Calculated properties

L12 NbIr3, zinc dopant on a niobium site, 1 in 8
functional: BLYP
remark: doubtful: it includes the strain energy of another functional's geometry
ΔE_sub: 1.87 eV

Y2Pt4InGe3 (yttrium platinum indium germanide) [C222, orthorhombic], tin dopant on a germanium site (8-fold site), 1 in 9
functional: BEEF-vdW
remark: doubtful: it includes the strain energy of another functional's geometry
ΔE_sub: -0.08 eV

C54 RuAl2, indium dopant on an aluminum site, 1 in 32
functional: DFT (r2SCAN)
ΔE_sub: 1.68 eV

TaSi2 [P3212], Fe substituting for Ta, 1 in 9
functional: OFR2
remark: doubtful: it includes the strain energy of another functional's geometry
ΔE_sub: 1.82 eV

9R-BaRuO3 [R-3m, rhombohedral], yttrium dopant on a barium site (site 2 of 2), 1 in 6
functional: DFT (r2SCAN)
ΔE_sub: -0.47 eV

Ruddlesden-Popper Sr2TiO4, phosphorus dopant on an oxygen site (next to 2 Ti), 1 in 20
functional: DFT (r2SCAN)
ΔE_sub: 8.58 eV

Au13Cu3 [Amm2], Hg substituting for Au (site 4 of 7), 1 in 26
functional: DFT-PBEsol
ΔE_sub: 0.06 eV

Cs4KCuO2Se [P4/mmm, tetragonal], bromine dopant on a selenium site, 1 in 4
functional: DFT-PBEsol
ΔE_sub: -0.14 eV

chalcopyrite CdSiP2, tellurium dopant on a phosphorus site, 1 in 16
functional: hybrid DFT (HSE06)
remark: doubtful: it includes the strain energy of another functional's geometry
ΔE_sub: 1.71 eV

MgAu14Cu [P4/mmm], Ag substituting for Au (site 4 of 5), 1 in 28
functional: DFT-PBEsol
ΔE_sub: 0.07 eV

ordered Ge3.5Si3.5C [P1, triclinic], indium dopant on a silicon site (site 2 of 7), 1 in 14
functional: PET-OMat-S (machine-learned potential)
ΔE_sub: 1.18 eV

4Hb-TaS2, calcium dopant on a tantalum site (site 1 of 2), 1 in 12
functional: N12
remark: doubtful: it includes the strain energy of another functional's geometry
ΔE_sub: 1.17 eV

AlB2-type ScB2 [P6/mmm], Ba substituting for Sc, 1 in 8
functional: DFT (r2SCAN)
ΔE_sub: 7.47 eV

Fe5Ge3 (iron germanide) [P63/mcm, hexagonal], indium dopant on a germanium site, 1 in 12
functional: PET-OMat-S (machine-learned potential)
ΔE_sub: 1.33 eV

Yb2SnGe2 (ytterbium tin germanide) [P4/mbm, tetragonal], silicon dopant on a germanium site, 1 in 12
functional: hybrid DFT (HSE06)
remark: doubtful: it includes the strain energy of another functional's geometry
ΔE_sub: 0.28 eV

ordered Ta0.75Nb0.25Mo [P4/mmm, tetragonal], titanium dopant on a niobium site, 1 in 4
functional: r²SCAN+SOC
remark: doubtful: it includes the strain energy of another functional's geometry
ΔE_sub: 0.22 eV